At the r2SCAN+D3(BJ)-ATM level, the (010) surface of SrCa4O5 (C2/m) (3.4 Å film) shows an electron affinity of 1.1 eV.
According to HSE, Fe5Co3(100) surface (I4/mmm) (t_film = 4.0 Å) (remark: doubtful) has a spin polarisation near the Fermi level of -27.96 %.
At the DFT-LDA level, SnHgSe2 (R3m) (remark: doubtful: it includes the strain energy of another functional's geometry) shows a formation energy of -0.2 eV per atom.
According to GW (G₀W₀@PBEsol), Zn2CdIn3P3Se3 (Cm) has a calculated band gap of 1.4 eV.